| Compound | Space group | Case | Functional | Remark | Surface energy [J/m2] |
|---|---|---|---|---|---|
| cubic perovskite MgSnO$_{3}$ | - | (210) face | DFT-r2SCAN | - | 0.3 |
| HfZr$_{4}$C$_{4}$ | C2/m | (001) face | DFT-r2SCAN | - | 2.0 |
| InSbTe$_{3}$ | R3m | (0001) face | r2SCAN+rVV10 | - | 0.2 |
| Ti5As3 | P63/mcm | (10-10) surface | DFT-r2SCAN | - | 1.4 |
| half-Heusler ThRhSb | - | (100) face | DFT-r2SCAN | - | 1.1 |
| Cs$_{2}$WS$_{4}$ | Pnma | (210) face | r2SCAN+rVV10 | - | 0.2 |
| MnPt$_{4}$ | Cmmm | (131) face | DFT-r2SCAN | - | 1.9 |
| Sm3Mg2Al | P-3m1 | (10-11) surface | DFT-r2SCAN | perhaps lowered by a distortion | 1.1 |
| TiV5 | C2/m | (20-1) surface | DFT-PBEsol | - | 2.5 |
| Mg$_{3}$Se$_{2}$S | Cc | (33$\bar{1}$) face | r2SCAN+rVV10 | - | 0.7 |
| Ti$_{4}$Ni$_{4}$Ge$_{7}$ | I4/mmm | (411) face, spin-unpolarized | DFT-r2SCAN | - | 1.6 |
| BiNiO(AsO$_{4}$) | P$\bar{1}$ | (10$\bar{1}$) face | r2SCAN+U | - | 0.7 |
| Fe$_{6}$Co | R$\bar{3}$m | (10$\bar{1}$0) face | DFT-r2SCAN | - | 2.7 |
| P$_{4}$O$_{7}$Se | P$\bar{1}$ | (010) face | r2SCAN+D4 | - | 0.1 |
| LiMgAs | F$\bar{4}$3m | (111) face | DFT-r2SCAN | may be polar | 0.7 |
| MnFeGe | P$\bar{3}$m1 | (01$\bar{1}$2) face | DFT-r2SCAN | - | 1.3 |